Calculated properties

Q: What does GGA-PBE give for tetragonal Bi2TiAlO6 [P4/mmm, No. 123] (at 9 GPa)?
A: The density of states at the Fermi level is 0.297 states/eV per atom.